First-principles data

According to r²SCAN, rhombohedral VPa3Li3Se8 in R-3m has a formation energy from the elements of -1.47 eV/atom.
According to r2SCAN+rVV10, Ag3HfCl8 in C222 has a formation energy from the elements of -1.26 eV/atom.
According to r²SCAN, rhombohedral Pt4Sc3 in R-3 has a formation energy from the elements of -1.27 eV/atom.
At the r²SCAN level, monoclinic SnAu6Mg2 in C2/m shows a formation energy from the elements of -0.32 eV/atom.
At the r²SCAN level, tetragonal MgScGe2 in P4/mmm shows a formation energy from the elements of -0.43 eV/atom.
At the r²SCAN level, tetragonal Mn3MoTi2 in P4/mmm shows a formation energy from the elements of -0.04 eV/atom.
According to r2SCAN+U, triclinic Ni2CuSbO6 in P1 has a formation energy from the elements of -1.19 eV/atom.
At the r2SCAN+U+rVV10 level, cubic MoTlCs2Br6 in Fm-3m shows a formation energy from the elements of -1.40 eV/atom.
According to r²SCAN, La3Al2Si4 in C2/m has a formation energy from the elements of -0.64 eV/atom.
At the r2SCAN+rVV10 level, orthorhombic Rh3Rb2Se4 in Fmmm shows a formation energy from the elements of -0.73 eV/atom.
According to r²SCAN, orthorhombic ZnPtNb2 in Pmmm has a formation energy from the elements of -0.41 eV/atom.
According to r2SCAN+rVV10, monoclinic Mg2LiKBr6 in C2/c has a formation energy from the elements of -1.69 eV/atom.
According to r2SCAN+rVV10, LaZnInSe3 in Pnma has a formation energy from the elements of -1.28 eV/atom.
At the r2SCAN+rVV10 level, monoclinic HgPbCl4 in C2/c shows a formation energy from the elements of -1.13 eV/atom.
According to r²SCAN, trigonal Ag2RhMg3 in P-3m1 has a formation energy from the elements of -0.31 eV/atom.
At the r2SCAN+rVV10 level, triclinic C28H20N6 in P-1 shows a formation energy from the elements of 0.10 eV/atom.
According to r²SCAN, orthorhombic Ga3CoCa in Pnma has a formation energy from the elements of -0.36 eV/atom.
According to r²SCAN, monoclinic KCs5F6 in C2/m has a formation energy from the elements of -2.85 eV/atom.
At the r2SCAN+rVV10 level, orthorhombic PuHgCs2Cl6 in Pmmn shows a formation energy from the elements of -2.01 eV/atom.
According to r²SCAN, rhombohedral Al4AuSrGe2 in R-3m has a formation energy from the elements of -0.49 eV/atom.
At the r²SCAN level, monoclinic CuIrRh4 in C2/m shows a formation energy from the elements of 0.06 eV/atom.
According to r²SCAN, MnNiRh14 in P4/mmm has a formation energy from the elements of -0.04 eV/atom.
According to r²SCAN, orthorhombic Au3Ca2 in Immm has a formation energy from the elements of -0.80 eV/atom.
According to r2SCAN+rVV10, monoclinic PuLaTl2Se4 in P2/m has a formation energy from the elements of -1.52 eV/atom.